oxidation of the Ge–Si bond in Ge(OSiH3)(SiH3)2-SiH3 (a cluster model of SiGe beneath its native oxide) by HO2⁻ in aqueous solution, microsolvated by 3 additional H2O, c(etchant) = 1 mol/L, oxidation in multiple steps
functional: ωB97M-V/C-PCM//B3LYP-D4
remark: this method missed its lab check; the change with temperature is unreliable; ωB97M-V's barriers for Ge and SiGe are far above those from measured etch rates
lg(k/s⁻¹) per bond from Eyring theory at 80 °C and c(etchant) = 1 mol/L: 7.5